formula	case	theory	remark	result
adsorbate-free Ir(111)	P atom (bonded to 3 H, and to Ir of the surface) of intact adsorbed PH3, coverage 0.98 per nm²	PBEsol ΔSCF on r²SCAN+rVV10 geometries	its lab check passed, but had no case like this; at best metastable, as a reacted form is lower	Fermi-referenced P 2p3/2 XPS binding energy calibrated to a single measured peak 130.74 eV
clean Si(100)-p(2×2) surface with asymmetric dimers	P atom (bonded to 3 Cl, and to Si of the surface) of intact adsorbed PCl3, coverage 0.85 per nm²	HSE06 ΔSCF on r²SCAN+rVV10 geometries	its lab check passed, but had no case like this; at best metastable, as a reacted form is lower; less sure, as electrons probably drifted into a level that the hole pulls down	BE(P 2p3/2) relative to E_vac of the surface prior to adsorption (single-line experimental calibration) 138.43 eV